Calculated properties

compound  case  theory  remark  pseudocubic lattice parameter, shortest axis [angstrom]  second-longest pseudocubic lattice parameter [angstrom]  longest pseudocubic lattice constant [angstrom]
antipolar orthorhombic Pbca HfO$_2$ with cation fractions of 3.12% calcium and 3.12% tungsten  cell and ions relaxed to zero stress, single Hf$_{30}$CaWO$_{64}$ SQS cell  DFT (LDA)  not checked against measurements  4.952  5.006  5.177
antipolar Pbca phase of ZrO$_2$ with 6.25% cation-site Nb and 3.12% anion-site N substitution  cell and ions relaxed to zero stress, single Zr$_{30}$Nb$_2$O$_{62}$N$_2$ SQS cell  DFT (LDA)  not checked against measurements  4.977  5.024  5.206
Hf$_{0.5}$Zr$_{0.5}$O$_2$, tetragonal, S.G. P42/nmc, cation sites 12.5% Sc and 6.25% Mo  cell and ions relaxed to zero stress, single Hf$_{13}$Zr$_{13}$Sc$_4$Mo$_2$O$_{64}$ SQS cell  DFT-PBEsol  not checked against measurements  5.052  5.070  5.164
HfO$_2$, tetragonal, S.G. P42/nmc, cation sites 6.25% Ba and 12.5% Nb  cell and ions relaxed to zero stress, single Hf$_{26}$Nb$_4$Ba$_2$O$_{64}$ SQS cell  r2SCAN+rVV10  not checked against measurements; the tetragonal cell is distorted, and is tetragonal only on average  5.094  5.122  5.323
P42/nmc tetragonal HfO$_2$, Pr on 18.8% of cation sites, compensating O vacancies on 4.69% of O sites  cell and ions relaxed to zero stress, single Hf$_{26}$Pr$_6$O$_{61}$ SQS cell  DFT-HSE06  not checked against measurements; the tetragonal cell is distorted, and is tetragonal only on average; nearer to cubic than to tetragonal  5.168  5.178  5.201
HfO$_2$, tetragonal, S.G. P42/nmc, cation sites 6.25% Ba and 12.5% Ta  cell and ions relaxed to zero stress, single Hf$_{26}$Ta$_4$Ba$_2$O$_{64}$ SQS cell  DFT-r2SCAN  not checked against measurements; the tetragonal cell is distorted, and is tetragonal only on average  5.121  5.154  5.227
tetragonal (P42/nmc) ZrO2 with Ba on 6.25% of the cation sites and Ta on 12.5% of the cation sites  stress-free, one quasi-random Zr26Ta4Ba2O64 cell  r2SCAN+rVV10  not checked against measurements; the tetragonal cell is distorted, and is tetragonal only on average  5.151  5.184  5.191
antipolar orthorhombic (Pbca) HfO2 with Gd on 12.5% of the cation sites, Si on 6.25% of the cation sites and compensating vacancies on 3.12% of the O sites  stress-free, one quasi-random Hf26Gd4Si2O62 cell  DFT-PBEsol  not checked against measurements  5.035  5.063  5.269
non-polar orthorhombic Pbcn phase of HfO$_2$ doped with lanthanum on 6.25% of the cation sites, with compensating vacancies on 1.56% and uncompensated vacancies on 1.56% of the O sites  cell and ions relaxed to zero stress, single Hf$_{30}$La$_2$O$_{62}$ SQS cell  DFT-r2SCAN  not checked against measurements  4.950  5.242  5.736
polar orthorhombic (Pca21) ZrO2 with La on 6.25% of the cation sites and compensating vacancies on 1.56% of the O sites  clamped to the polar phase's (001) plane at -3% biaxial strain, in its own lowest orientation, one quasi-random Zr30La2O63 cell  DFT-r2SCAN  not checked against measurements  4.946  5.157  5.376
ZrO$_2$ (polar orthorhombic, No. 29) doped with Al and Ta on 6.25% and 6.25% of the cation sites respectively  film constrained in plane to the (001) net of the polar phase, biaxially strained by -2%, own lowest-energy orientation, alloy modeled by one Zr$_{28}$Al$_2$Ta$_2$O$_{64}$ SQS  DFT-r2SCAN  not checked against measurements  4.930  5.189  5.305
monoclinic (P21/c) HfO2 with Ca on 3.12% of the cation sites and Mo on 3.12% of the cation sites  stress-free, one quasi-random Hf30CaMoO64 cell  DFT-PBEsol  not checked against measurements  5.101  5.180  5.269
vacancy-compensated Ca-doped HfO$_2$ in the antipolar Pbca structure, 6.25% Ca on cation sites, 3.12% V_O on O sites  film constrained in plane to the (001) net of the polar phase, biaxially strained by -2%, own lowest-energy orientation, alloy modeled by one Hf$_{30}$Ca$_2$O$_{62}$ SQS  DFT-r2SCAN  not checked against measurements  4.933  5.152  5.261
ZrO$_2$ + 12.5 at.% Ti (cation basis), orthorhombic Pbca, antipolar  film constrained in plane to the (111) net of the polar phase, biaxially strained by 0%, own lowest-energy orientation, alloy modeled by one Zr$_{28}$Ti$_4$O$_{64}$ SQS  DFT-PBEsol  not checked against measurements  4.986  5.040  5.225
vacancy-compensated Er-doped ZrO$_2$ in the antipolar Pbca structure, 6.25% Er on cation sites, 1.56% V_O on O sites  film constrained in plane to the (111) net of the polar phase, biaxially strained by 0%, own lowest-energy orientation, alloy modeled by one Zr$_{30}$Er$_2$O$_{63}$ SQS  DFT-r2SCAN  not checked against measurements  5.066  5.129  5.281
Sr-Ta co-doped m-Hf$_{0.5}$Zr$_{0.5}$O$_2$ (P21/c), 6.25 cat% Sr and 12.5 cat% Ta  cell and ions relaxed to zero stress, single Hf$_{13}$Zr$_{13}$Ta$_4$Sr$_2$O$_{64}$ SQS cell  DFT-PBEsol  not checked against measurements  5.131  5.206  5.286
non-polar orthorhombic (Pbcn) HfO2 with Ca on 6.25% of the cation sites and Nb on 12.5% of the cation sites  stress-free, one quasi-random Hf26Nb4Ca2O64 cell  DFT-PBEsol  not checked against measurements  4.936  5.171  5.636
tetragonal (P42/nmc) Hf0.75Zr0.25O2 with Si on 3.12% of the cation sites  stress-free, one quasi-random Hf23Zr8SiO64 cell  r2SCAN+rVV10  not checked against measurements; the tetragonal cell is distorted, and is tetragonal only on average  5.053  5.063  5.199
antipolar orthorhombic (Pbca) Hf0.5Zr0.5O2  clamped to the polar phase's (101) plane at 0% biaxial strain, in its own lowest orientation, one quasi-random Hf16Zr16O64 cell  DFT (LDA)  not checked against measurements  4.997  5.011  5.186
oxygen-deficient ferroelectric o-phase Hf$_{0.5}$Zr$_{0.5}$O$_2$ (Pca2_1), uncompensated, O-site vacancy fraction 1.56%  film constrained in plane to the (111) net of the polar phase, biaxially strained by 0%, own lowest-energy orientation, alloy modeled by one Hf$_{16}$Zr$_{16}$O$_{63}$ SQS  DFT-r2SCAN  not checked against measurements  5.054  5.071  5.264
tetragonal (P42/nmc) HfO2 with Al on 3.12% of the cation sites and P on 3.12% of the cation sites  stress-free, one quasi-random Hf30AlPO64 cell  r2SCAN+rVV10  not checked against measurements; the tetragonal cell is distorted, and is tetragonal only on average  5.040  5.041  5.176
vacancy-compensated Zn-doped Hf$_{0.5}$Zr$_{0.5}$O$_2$ (monoclinic, P21/c) with 3.12% Zn on cation sites and 1.56% vacancies on O sites  film constrained in plane to the (111) net of the polar phase, biaxially strained by +2%, own lowest-energy orientation, alloy modeled by one Zr$_{16}$Hf$_{15}$ZnO$_{63}$ SQS  DFT-PBEsol  not checked against measurements  4.951  5.107  5.315
vacancy-compensated Gd-doped HfO$_2$ in the antipolar Pbca structure, 6.25% Gd on cation sites, 1.56% V_O on O sites  film constrained in plane to the (001) net of the polar phase, biaxially strained by -3%, own lowest-energy orientation, alloy modeled by one Hf$_{30}$Gd$_2$O$_{63}$ SQS  r2SCAN+rVV10  not checked against measurements  4.885  5.093  5.293